First-principles data

At the r2SCAN meta-GGA level, LiZr₂N₃ (C2/m) shows a net magnetic moment of 0.0 μB/atom.